Simulation summary

[HSE06] SrCd5Bi4 [P-3m1]: calculated band gap = 0.00 eV
[r²SCAN+rVV10] TiPt2S2Se4 [P3m1], with the lattice vectors of ZrPt2S2Se4: calculated band gap = 0.00 eV
[HSE06+D3(BJ)] HfTiS3Se [Cm], with the lattice vectors of HfZrS3Se: calculated band gap = 1.18 eV
[PBEsol+DMFT] Ba2SrFeS6 [I4/m]: calculated band gap = 0.00 eV